Computed values

Task: estimate the r²SCAN+rVV10 result for In2TeSe2 (1 1 0) [I41md].
Answer: surface energy γ 0.5 J/m²